DFT results

Within DFT (r2SCAN), Nb3CoNi4Si4 [Pm, #6] is found to have a near-Fermi-level density of states (DOS, window half-width ≈ 0.4 eV) of 0.673 states/eV per atom.

Cs3FBr2 [P-6m2, #187] was studied in DFT (LDA), where its lowest zone-centre optic mode frequency (negative when imaginary) equals 13.65 cm-1.

Within MACE-MPA-0 (machine-learned potential), CdSnO2 [P4mm, #99] (remark: doubtful: it includes the strain energy of another functional's geometry) is found to have a formation enthalpy of -1.11 eV per atom.

CoNiSi4 [P4/mmm, #123] (-4.5% biaxial (001) strain at constant perpendicular cell length) was studied in WC, where its near-Fermi-level density of states (DOS, window half-width ≈ 0.2 eV) equals 0.169 states/eV per atom.

Within WC, Cd2SiGeAs4 [I-4] (remark: doubtful: the gap is so narrow that the bands may be crossed or inverted) is found to have a theoretical electronic band gap of 0.06 eV.

Within LAK, LaBi2FeO6 [R3, #146] (at a pressure of 15 GPa) is found to have a net magnetization of 0.50 μB per atom.

Within DFT (r2SCAN), HfTaC2 [C2/m, #12] (P4/mmm-ordered) is found to have a crystallographic density Dx of 13.59 g/cm3 and a mean nearest-neighbor separation of 2.267 angstrom. In experiments on Ta0.5Hf0.5C (alloy, rock salt, Fm-3m), the density is 13.6 g/cm³ (X-ray diffraction).

Pt2Ni3 [I4/mmm, #139] was studied in DFT-PBE, where its near-Fermi-level density of states (DOS, window half-width ≈ 0.2 eV) equals 1.614 states/eV per atom, its spin polarization P close to the Fermi level equals -65.31 % and its largest atomic spin magnetic moment equals 0.768 μ_B.

Within DFT-PBEsol, Ga3InP4 [P3m1, #156] is found to have a volume per atom of 21.4 Å³/atom.

Within PET-MAD-S 1.6 (machine-learned potential), Cd5S3Se2 [R3m, #160] ((0001) biaxial strain, ε = +1%) is found to have a volume per atom of 27.0 Å³/atom.

Ni3Ga2Sn2 [Cm, #8] (+1% [100] uniaxial strain) was studied in DFT-PBE, where its maximum distance from Ni to its first-shell neighbors equals 2.812 angstrom and its mean transverse normal strain equals -0.341 %.

Within DFT-PBE, CoVO4 [Cmmm, #65] is found to have a volume per atom of 9.3 Å³/atom.

AlB2N3 [Cmc21] (at 16 GPa) was studied in PET-OMat-S (machine-learned potential), where its volume per atom equals 6.9 Å³/atom.

ScGaB2N4 [P-42m, #111] was studied in DFT-PBE, where its hole eff. mass (directional harmonic avg.) equals 1.266 mₑ.

Al3B5N8 [P3m1] was studied in vdW-DF, where its near-Fermi-level density of states (DOS, window half-width ≈ 0.4 eV) equals 0.175 states/eV per atom.

TaSi5C6 [P3m1, #156] was studied in WC, where its near-Fermi-level density of states (DOS, window half-width ≈ 0.4 eV) equals 0.153 states/eV per atom.

4H-silicon carbide (starting from P63mc structure 1) was studied in HSE06+D3(BJ), where its theoretical direct band gap equals 4.421 eV. In the lab, SiC (cubic, F-43m) shows a smallest direct gap of 6.0 eV (300 K).

MgZnO2 [Pmn21, #31] was studied in SevenNet-0 (machine-learned potential), where its volume per atom equals 12.3 Å³/atom.

Within PET-MAD-S 1.6 (machine-learned potential), WMo2 [P-3m1, #164] (+1% biaxial (0001) strain at constant perpendicular cell length) is found to have an elastic strain energy of 4.710 meV atom⁻¹ and an average of the two in-plane principal stresses (tension taken as positive) of 4.715 GPa.

Within DFT (r2SCAN), HfZrTiSiO8 [P2, #3] ((100) biaxial strain, ε = +2%) is found to have a maximum distance from O to its first-shell neighbors of 2.370 angstrom and a strain along the (100) plane normal of -2.282 %.

CdHg2Te3 [C2, #5] was studied in rev-vdW-DF2, where its theoretical electronic band gap equals 0.40 eV.

MoGaAs [I4mm] (+1.6% biaxial strain in the (110) plane, other dimensions held) was studied in PW91, where its near-Fermi-level density of states (DOS, window half-width ≈ 0.2 eV) equals 0.235 states/eV per atom and its avg. Fermi velocity vF equals 3.525 10⁵ m/s.

CoNi2Si6 [Immm, #71] was studied in DFT (LDA), where its volume per atom equals 12.5 Å³/atom.

GeHf3O8 [Pmmm, #47] was studied in PBE+U, where its conduction-band effective mass equals 0.33 mₑ.